First-principles data

- As3FHg2 [C2/c]: r2SCAN+rVV10 lowest optical phonon frequency at Γ -14 1/cm, highest Γ-point phonon frequency including LO–TO splitting 263 1/cm
- BiLa2O4Th [P4/mmm]: r²SCAN net magnetization 0.00 μB per atom
- Bi2KS4Tl [P2/m]: r²SCAN net magnetization 0.00 μB per atom
- PdSeTe [P213]: r²SCAN D_calc 7.67 g/cc, energy relative to the most stable decomposition products 38 meV per atom, cohesive energy Ec 3.26 eV per atom, DOS at EF 0.59 per eV per atom
- BiLiTe2 [R-3m]: r²SCAN calculated lowest direct bandgap 1.47 eV
- lutetium trichloride [C2/m]: rev-vdW-DF2 net magnetization 0.00 μB per atom
- AgS2Sc [P-421m]: r2SCAN+rVV10 enthalpy of formation -1.40 eV per atom
- BeCuNi2 [Fm-3m]: r²SCAN current spin polarisation (positive for majority spin) 0.0 %, minimum plasma frequency over all directions 5.26 eV, ωp (maximum over directions) 5.26 eV, average product of resistivity and electron mean free path (ρ × λ) 12.1 10⁻¹⁶ Ω m², ρλ along the best axis 12.1 10⁻¹⁶ Ω m², resistivity scaling figure of merit ρ0 × λ (worst axis) 12.1 10⁻¹⁶ Ω m²
- LiN2Ta [R-3m]: HSE06 calculated lowest direct bandgap 2.94 eV
- HoZn3 [Pnma]: r²SCAN enthalpy of formation -0.41 eV per atom
- Al2Ga2Li [I4/mmm]: r²SCAN resistivity ρ at 300 K 6.9 uOhm cm
- sodium lanthanum disulfide [R-3m]: HSE06 calculated VBM–CBM gap 3.34 eV
- Ba2O6PtTi [Fm-3m]: a calculation of effective masses (r2SCAN on HSE06's structure, without spin-orbit coupling) direction-averaged hole mass 2.507 m_0, electron density-of-states effective mass 3.822 m_0, effective electron mass mn* in the direction of lowest mass 0.41 m_0, largest principal value of the conduction-band effective mass tensor 0.41 m_0, energy separation to the next conduction band at the CBM 0.00 eV, DOS effective mass md* for holes 11.025 m_0
- CdF4Pd [I4/mcm], temperature: 300: Boltzmann equation in PET-MAD, on a structure that the potential relaxed and DFT didn't average lattice thermal conductivity at 300 K from the Boltzmann transport equation with a machine-learned potential 3.64 W/m-K, lattice thermal conductivity (LTC) along the highest-LTC direction, MLFF-based BTE, 300 K 4.29 W/m-K, κL along the lowest-κ direction at 300 K (MLIP, BTE) 3.31 W/m-K, κL anisotropy (max/min) at 300 K from the phonon BTE with an ML potential 1.29, isotropic average of κl at 300 K in the absence of isotopic disorder (MLFF-based Boltzmann transport calculation) 3.66 W/m-K, mode-averaged relative phonon linewidth ⟨Γ/ω⟩ (MLFF + BTE, 300 K) 4.2 %
- CuNiSb [P4/nmm]: r²SCAN D_calc 8.79 g/cc, cohesive energy Ec 3.79 eV per atom, DOS at EF 0.542 per eV per atom
- Zn2H4C(CO3)2 [Cm], element: C: r2SCAN, initial state alone mean initial-state EB(C 1s) 283.71 eV, largest initial-state C 1s core-level shift between any two sites 6.05 eV
- Cl6NiRb2 [Fm-3m]: r2SCAN+rVV10 with independent particles and r2SCAN+rVV10's gap independent-particle electronic dielectric constant 5.53, polarization anisotropy of the absorption onset 0.00 eV
- CaRh2Si2 [I4/mmm]: PBEsol calculated VBM–CBM gap 0.00 eV
- Br3CdIn [Pnma]: r2SCAN+rVV10 average volume per atom 29.4 A^3/atom
- AgFe2GaTe4 [I-42m]: r2SCAN+rVV10 average volume per atom 28.8 A^3/atom
- BiTaO4 [P-1]: r²SCAN modulus of rigidity (G) 59 GPa, Young's modulus E 148 GPa
- Ir3P2Sc3Sn [P-6m2]: r²SCAN D_calc 9.92 g/cc, energy relative to the most stable decomposition products 265 meV per atom, cohesive energy Ec 5.73 eV per atom, DOS at EF 0.45 per eV per atom
- magnesium thioaluminate [P-3m1], temperature: 300: Boltzmann equation in PET-MAD, on a structure that the potential relaxed and DFT didn't average lattice thermal conductivity at 300 K from the Boltzmann transport equation with a machine-learned potential 16.79 W/m-K, isotropic average of κl at 300 K in the absence of isotopic disorder (MLFF-based Boltzmann transport calculation) 17.00 W/m-K, mode-averaged relative phonon linewidth ⟨Γ/ω⟩ (MLFF + BTE, 300 K) 1.0 %, ratio of coherences' conductivity κC to total lattice thermal conductivity at 300 K (Boltzmann equation, machine-learned force field) 1 %, relative weight of the four-phonon channel in the scattering of phonons that carry heat, from MLIP-based Boltzmann transport at 300 K 5 %, mean free path above which phonons carry half of the heat at 300 K (Boltzmann transport, machine-learned potential) 55.3 nm
- NaAu4Hg [F-43m]: r²SCAN r2SCAN logarithmically averaged phonon energy ħω_log 5.0 meV, λL (clean limit, r2SCAN) 56 nm, ξ0 (clean limit, r2SCAN) 2029 nm, λep⟨(ħω)²⟩ with the r²SCAN functional 22 meV²
- AsPZn [Pna21]: HSE06 calculated VBM–CBM gap 1.68 eV
- gamma′-gallium monoselenide [R-3m]: r2SCAN+D4, averaged at 300 K direction-averaged hole mass 0.38 m_0 [experiment: GaSe (phase not stated): hole mass 0.5 m_e (density-of-states, approximate value, p-type, Hall constant)]
- K2MgO4Zr [C2/m]: r²SCAN enthalpy of formation -2.72 eV per atom
- caesium hexafluorohafnate [Fm-3m]: PBE0 calculated VBM–CBM gap 9.98 eV
- Sr3Hf3O6(BO3)2 [P-62m]: HSE06 calculated lowest direct bandgap 5.21 eV
- LaCd3 [Fm-3m]: phonons alone in r2SCAN, at 300 K r2SCAN electron mean free path at 300 K 7.5 nm
- Na2TiN2 [C2/c]: r²SCAN calculated lowest direct bandgap 2.29 eV
- ordered Mg0.5Cd0.5Pd [P4/mmm]: r²SCAN enthalpy of formation -0.59 eV per atom